Task: estimate the r2SCAN result for a Ga atom (bonded to 5 O at 1.86 to 2.08 Å) in gallium zinc oxide (amorphous, 5 Ga per 1 Zn) (pristine structure from quench run 2) (remark: such values missed their lab check; a learned potential made the glass).
Answer: C_Q (e²qQ/h) of ⁷¹Ga -17.2 MHz and EFG tensor asymmetry 0.75

Q: What does r2SCAN with semicore states give for a Ga atom (bonded to 4 O at 1.81 to 1.95 Å) in gallium zinc oxide (amorphous, 1 Ga per 1 Zn) (pristine structure from quench run 2) (remark: such values missed their lab check; a learned potential made the glass; the sign means little, as η is near 1)?
A: The C_Q (e²qQ/h) of ⁷¹Ga is -17.5 MHz.

Q: What does HSE06 on r2SCAN geometries give for a Ga atom (bonded to 5 O; 2.63 Å from the defect) at interstitial H (charge -1; as a hydroxyl; nearest metals Ga at 2.4 Å, Ga at 2.5 Å, Zn at 2.5 Å, Ga at 2.6 Å and In at 2.7 Å) in amorphous InGaZnO4 cooled from the melt at 3 K/ps (remark: such values missed their lab check; a learned potential made the glass; metals trap two of the electrons, and in HSE06 such forms are almost never as stable as charge +1; includes a lasting rearrangement of the glass)?
A: The C_Q (e²qQ/h) of ⁷¹Ga is -8.7 MHz.

Task: estimate the r2SCAN result for a Ga atom (with a share of the trapped electrons; neighbours O at 1.85, 2.01 and 2.08 Å; nearest metal Zn at 2.57 Å; 1.59 Å from the defect) at an O vacancy holding one H (charge -1; as H on metal; the missing O was bonded to 1 In, 1 Ga and 1 Zn; nearest metals Zn at 1.5 Å, Ga at 1.6 Å, In at 2.4 Å, Ga at 3.1 Å and Zn at 3.3 Å) in amorphous InGaZnO_x (In/Ga/Zn molar ratio 1/3/2) (remark: such values missed their lab check; a learned potential made the glass; the structure isn't a minimum in HSE06; metals trap two of the electrons, and in HSE06 such forms are almost never as stable as charge +1).
Answer: C_Q (e²qQ/h) of ⁷¹Ga -29.0 MHz and EFG tensor asymmetry 0.59